Calculated properties

When ordered ScIn₀.₅Ga₀.₅Al₂O₆ in P1 is calculated with r2SCANh (remark: doubtful: it includes the strain energy of another functional's geometry), the mixing enthalpy with respect to Cm ScGaAl₂O₆ and Cm ScInAl₂O₆ is 0.993 meV atom⁻¹.

When Zr2TiN3 in I4/mmm is calculated with PBE, the unit cell dimension a is 3.180 Å, the lattice parameter c is 13.48 Å, the D_calc is 6.635 g/cm3, the mean NN distance is 2.193 Å and the min. internuclear distance is 2.169 Å.

When a F-for-O substitution (site 5 of 6) in ordered Hf₀.₂₅Ti₀.₇₅O₂ in Amm2 (6.25% F-doped) is calculated with PBEsol, the total spin magnetic moment of the cell is 1 Bohr magnetons and the largest on-site spin moment is 0.283 Bohr magnetons.

We ran PBEsol on Hg2Zn3S5 in Cm (remark: doubtful: it relaxed to a cell whose proportions differ from the given one's by over 8%) and found that its calculated widest DOS gap near the Fermi level EF is 0.308 eV and its calculated energy of the lowest unoccupied state relative to the highest occupied state is 0.308 eV.

We ran LDA on a neutral Se vacancy (next to 3 In) in ordered In₀.₅Ga₀.₅Se in P6₃mc (relative to the pure elements, supercell of 32 atoms) (remark: doubtful: it includes the strain energy of another functional's geometry) and found that its E_form is 2.19 eV.

We ran PBEsol on Pb₃STe₂(100) in I4/mmm (4.5-Å-thick slab) and found that its mean NN distance is 2.899 Å, its height difference between the highest and lowest nuclei in the film is 2.657 Å and its min. internuclear distance is 2.746 Å.

We ran PBEsol on a neutral Sb vacancy in Cd₂O₇Sb₂ in Fd3̄m (relative to the pure elements, supercell of 44 atoms) and found that its E_form is 12.91 eV.

We ran PBEsol on ordered Sn₀.₇₅Si₀.₂₅ in I4̄2d and found that its ΔEf is 0.12 eV atom⁻¹.

When the (0001) surface of rhombohedral Bi in R-3m (7.8 Å film) is calculated with PBEsol, the surface energy σ is 0.27 J m⁻². In the lab, Bi (phase not stated) shows a mean surface energy of 0.5 J/m² (513 K).

When beta-AlNi(110) (14.2-Å-thick slab) is calculated with PW91, the average DOS within approximately ±0.2 eV of the Fermi level is 0.482 states/eV per atom.

We ran PBE+D3(BJ) on ordered SnTe₀.₂₅S₀.₇₅Se in P3m1 and found that its electron band mass is 0.32 m0.

We ran PBEsol on the (100) surface of IrCu2Al3 in Cmmm (8.4 Å film) and found that its calculated E_gap is 0.00 eV.

We ran MACE-MPA-0 (machine-learned potential) on the (100) surface of FeNiB2 in Pmn21 (4.6 Å film) and found that its surface energy σ is 2.45 J m⁻².

When the (010) surface of CaC2-II in C2/c (6.1 Å film) is calculated with r²SCAN, the surface energy σ is 0.99 J m⁻².

When ordered Ba₀.₅Sr₀.₅ZnOS(010) in Amm2 (3.9-Å-thick slab) is calculated with HSEsol, the calculated E_gap is 3.87 eV.

We ran PBE on a C-for-N substitution (site 1 of 8) in ordered Ge₀.₅Si₂.₅N₄ in Pm (on 1 of 16 sublattice sites) and found that its calculated widest DOS gap near the Fermi level EF is 2.148 eV and its calculated energy of the lowest unoccupied state relative to the highest occupied state is 0.420 eV.